[hybrid DFT (HSE06)] IGZO (space group P2/m), Ir at the Ga position, Ga and Zn ordered in rows, charge +1, spin 1/2, about Cs symmetry, nucleus: Ir with 5 O at 1.89 to 2.06 Å, part of the defect and with the most spin (remark: transition-metal guests' couplings missed their lab check; the orbital term is left out, and may be large; the isotropic part lacks core polarization; in a test radical the isotropic part was over 25% off the all-electron value): axial ¹⁹³Ir hyperfine coupling b (A∥ = a + 2b) = -24.6 MHz
[HSE06 on r²SCAN geometries] amorphous In-Ga-Zn oxide (In:Ga:Zn = 1:3:2), Ga atom (bonded to 4 O; 3.15 Å from the defect) at interstitial H (charge -1; as H on metal; nearest metals In at 1.8 Å, Zn at 2.2 Å, Zn at 2.9 Å, Zn at 2.9 Å and Ga at 3.1 Å) (remark: such values missed their lab check; a learned potential made the glass; usually not the lowest form at this charge; includes a lasting rearrangement of the glass): C_Q(⁷¹Ga) = 18.0 MHz